First-principles data

At the r2SCAN level, La3Pd6Ga2 [Im-3m] (remark: the magnetic order is undecided) shows a magnetization M of 0.00 Bohr magnetons per atom.

According to r2SCAN, magnesium beryllium oxide (MgBe$_{3}$O$_{4}$) [P$\bar{4}$3m, No. 215] has a magnetization M of 0.00 Bohr magnetons per atom.

At the rev-vdW-DF2 level, orthorhombic TlF [Pbcm, No. 57] shows a magnetization M of 0.00 Bohr magnetons per atom.

According to r2SCAN, MgIn2I4 [P42/mbc] has a magnetization M of 0.00 Bohr magnetons per atom.

At the PBEsol level, ordered NbSe$_{0.25}$S$_{0.75}$ [P$\bar{6}$m2, No. 187] shows a magnetization M of 0.00 Bohr magnetons per atom.

At the r2SCAN level, lithium iron telluride (LiFe$_{3}$Te$_{4}$) [P$\bar{4}$3m, No. 215] shows a magnetization M of 0.38 Bohr magnetons per atom.

At the HSE06 level, W$_{2}$Be$_{2}$SiC$_{4}$ [R$\bar{3}$m, No. 166] shows a magnetization M of 0.00 Bohr magnetons per atom.

At the r2SCAN level, terbium scandium selenide (TbScSe$_{2}$) [R$\bar{3}$m, No. 166] (remark: 4f moments left out) shows a magnetization M of 0.00 Bohr magnetons per atom.

According to r2SCAN, hafnium tantalum niobium carbide (HfTa$_{9}$Nb$_{2}$C$_{6}$) [P31m, No. 157] has a magnetization M of 0.00 Bohr magnetons per atom.

According to r²SCAN+U+rVV10, KMnZrF7 [C2/m] (remark: the magnetic order is undecided) has a magnetization M of 0.00 Bohr magnetons per atom.

At the r2SCAN level, CaSe [P63/mmc] shows a magnetization M of 0.00 Bohr magnetons per atom.

According to r2SCAN, Al5C3N [P63/mmc] has a magnetization M of 0.00 Bohr magnetons per atom.

At the r²SCAN+rVV10 level, YMg$_{3}$Pd$_{4}$GeSb$_{3}$ [P$\bar{4}$3m, No. 215] shows a magnetization M of 0.00 Bohr magnetons per atom.

At the r2SCAN level, Fe$_{3}$GaGeTe$_{3}$ [P$\bar{3}$m1, No. 164] (remark: the magnetic order is undecided) shows a magnetization M of 0.89 Bohr magnetons per atom.

At the r2SCAN level, CaBi6S4 [P-3m1] shows a magnetization M of 0.00 Bohr magnetons per atom.

At the r²SCAN+rVV10 level, Ca$_{5}$AsS$_{4}$ [I4/m, No. 87] shows a magnetization M of 0.10 Bohr magnetons per atom.